First-principles data

1T-ZrS2 in P-3m1 was studied in r2SCAN+D4, where its static dielectric constant equals 30.0. In the lab, ZrS2 (P-3m1) shows a static permittivity of 34.5 (CdI2 type, in the basal plane, 298 K, infrared reflectance).